DFT results

AlIn2P2As (space group I-4m2); PBE; hole conductivity effective mass (directional harmonic mean): 0.147 m_e; Hill shear modulus: 32.68 GPa; Young's modulus E in the Hill approximation: 83.67 GPa; elastic stiffness coefficient c11: 115.3 GPa; elastic stiffness coefficient c12: 27.75 GPa
Zn6CN2Te (space group Pmn21), biaxially strained by +3.6% in the (100) plane; PBE; V/N: 20.5 A^3/atom